First-principles data

DFT (r2SCAN) predicts that GaMg$_{11}$GdSi$_{11}$O$_{36}$ (Pm) has a mean atomic volume of 8 A^3/atom.

DFT (r2SCAN) gives TiHf$_3$O$_8$ (I-42m) a ρ of 9.04 g/cm^3, an energy above the convex hull of competing phases of 35 meV/atom and an energy of cohesion of 7.52 eV atom⁻¹.

r2SCAN+rVV10 gives LiVO3·H2O (P21/m) a bulk modulus B$_0$ of 59 GPa.

hybrid DFT (HSE06) gives InPrSrS$_4$ (Pnma) (remark: 4f levels left out) a theoretical VBM–CBM gap of 2.7 eV.

DFT (r2SCAN) predicts that gadolinium disilicate (C2/m) has a ρ of 5.42 g/cm^3, an energy above the convex hull of competing phases of 9 meV/atom and an energy of cohesion of 6.80 eV atom⁻¹. In experiments on Gd2Si2O7 (type E (orthorhombic), Pna21), the density is 5.51 g/cm³ (powder, X-ray density).

DFT (r2SCAN) gives Au$_{11}$Cu (Cmcm) a magnetic moment per atom of 0.0 μB/atom.

HSE06, of the electrons alone, at long wavelengths gives Zn10Ti19O48 (C2) a refractive index of 2.127 and a double refraction of 0.279.

DFT (r2SCAN) predicts that HgHf$_3$B$_5$H (P-3m1) has a mean atomic volume of 11 A^3/atom.

hybrid DFT (HSE06) gives PtK$_2$P$_2$ (Cmcm) a theoretical VBM–CBM gap of 0.0 eV.

r2SCAN+U+rVV10 gives Cu$_3$Rb$_2$O$_4$ (R-3m) (remark: the magnetic order is undecided) a highest magnetic moment on any atom of 0.58 μB, a μ_0M_s of 0.24 T and an energy gain of the FM state over the most stable alternative spin configuration of 0.0 meV per magnetic atom.

r2SCAN+rVV10 predicts that the (01-15) surface of LaYSe2F2 (R-3m) (remark: may be polar) has a surface energy γ of 0.8 J/m2.

r2SCAN+rVV10 predicts that NaSiSe2 (P-1) has a magnetic moment per atom of 0.0 μB/atom.

RPBE predicts that a (001) slab of IrNiCo$_2$ (Cmcm) has a RPBE ΔE$_{ads}$(*C) of 1.90 eV.

DFT (r2SCAN) gives AuVO4 (Imma) a ρ of 6.90 g/cm^3, an energy above the convex hull of competing phases of 349 meV/atom and an energy of cohesion of 4.40 eV atom⁻¹.

DFT (r2SCAN) predicts that Zn$_{15}$MnGe$_{16}$As$_{24}$P$_8$ (P1) has a bulk modulus B$_0$ of 73 GPa.

HSE06 without dispersion (on r2SCAN+rVV10's structures) predicts that LiBiO$_4$H$_2$ (C2/m) (scheme: MBD-FI, parts: layers) has an exfoliation energy (HSE06, no vdW correction) of 28.3 meV/Å².

DFT (r2SCAN) predicts that a (001) slab of Mo$_2$Cr$_3$O$_{12}$ (Pbcn) has a surface energy γ of 0.7 J/m2.

DFT (r2SCAN) predicts that BeZn$_{11}$Te$_2$Se$_{10}$ (P3m1) has a ρ of 5.28 g/cm^3 and an energy of cohesion of 2.85 eV atom⁻¹.

hybrid DFT (HSE06) gives LiNbO3-type lead nickelate a theoretical direct gap E$_g$^dir of 1.34 eV, a ρ of 8.89 g/cm^3 and an energy above the convex hull of competing phases of -4 meV/atom.

hybrid DFT (HSE06) gives RaHf3V8O24 (P-1) a ρ of 4.98 g/cm^3 and an energy above the convex hull of competing phases of 64 meV/atom.

r2SCAN+rVV10 predicts that Cd$_{12}$Hg$_5$PbSe$_6$S$_{12}$ (Cm) has a magnetic moment per atom of 0.0 μB/atom.

DFT (r2SCAN) gives NiNaSi$_2$O$_6$ (C2/c) a magnetic moment per atom of 0.0 μB/atom.

r2SCAN+U predicts that Mn$_2$Mg$_3$O$_6$ (C2/m) has a ΔH$_f$ of -2.6 eV atom⁻¹.

DFT (r2SCAN) predicts that Cu$_3$V$_3$Li (Cmmm) has a shear modulus of 55 GPa and an elastic modulus of 143 GPa.